DFT results

Task: estimate the DD-PBE0 on HSE06 geometries result for a vacancy of Ga in beta-Ga2O3 (space group C2/m) (charge +1, spin 1, on the Ga site with 4 O at a mean 1.84 Å, about C1 symmetry, nucleus: Ga with 5 O at 1.88 to 2.05 Å, part of the defect, 3.5 Å from the atom with the most spin) (remark: a lower, rearranged state exists; the state is in doubt; the isotropic part lacks core polarization).
Answer: Fermi contact term for ⁶⁹Ga -2.85 MHz and dipolar hyperfine coupling T(⁶⁹Ga) (A∥ = A$_{iso}$ + 2T) 0.40 MHz

Task: estimate the PBEsol on HSE06 geometries result for Mn at the Ga position in wurtzite GaN (charge 0, spin 2, about C3v symmetry, nucleus: Ga with 4 N at 1.95 to 1.96 Å, 3.17 Å from the atom with the most spin, mean of 3 alike) (remark: the isotropic part lacks core polarization).
Answer: Fermi contact term for ⁶⁹Ga 8.58 MHz and dipolar hyperfine coupling T(⁶⁹Ga) (A∥ = A$_{iso}$ + 2T) 0.55 MHz